{"compound": "Si2N2O", "space_group": "Cmc21", "system": "B on Si's site, charge -1, C1 symmetry", "method": "HSE06 at r2SCAN's lattice", "bond length B-O (at the defect) [Å]": 1.484}
{"compound": "WO3", "space_group": "#14", "system": "Ti in an interstitial position, in the growth that favours it most, with chemical potentials relative to the elements of -5.39 eV for Ti", "method": "r2SCAN with HSE06 band edges + a hydrogenic model with r2SCAN's band mass", "remark": "a lower state may be missing; not checked against measurements", "formation energy with Fermi level at valence band top (charge +3) [eV]": -6.83, "formation energy with Fermi level at valence band top (charge +2) [eV]": -3.84, "formation energy with Fermi level at valence band top (charge +1) [eV]": -0.79, "formation energy with Fermi level at valence band top (charge 0) [eV]": 2.31}
{"compound": "amorphous In-Ga-Zn oxide (In:Ga:Zn = 5:1:6)", "system": "In atom (bonded to 6 O at 2.03 to 2.47 Å), defect-free, quenched sample 4", "method": "r2SCAN with semicore states", "remark": "such values missed their lab check, which had only other elements; a learned potential made the glass", "quadrupole coupling C_Q of ¹¹⁵In [MHz]": -357}
{"compound": "clean TiN(100) surface", "system": "reaction InMe3 → C3H8In* + H* (by C-H scission, on the surface's metal atoms; InMe3 = trimethylindium), 1.16 nm² cell", "method": "r2SCAN+rVV10", "remark": "not checked against measurements", "reaction energy (from the separated reactants to the adsorbed products) [eV]": -0.53}